Al7P4Sb3 (space group R3), neutral Sb vacancy, 42-atom cell by HSE06 => theoretical largest energy gap near the Fermi level 0.652 eV, theoretical HOMO-LUMO gap 0.566 eV, net magnetic moment of the simulation cell (spin only) 1 μ_B, highest spin moment of any atom 0.114 μ_B
La6PtZn5 (010) (space group Cmmm), 7.8 Å thick layer by HSE06 => electronic density of states near the Fermi level (within about 0.2 eV) 0.804 states/eV per atom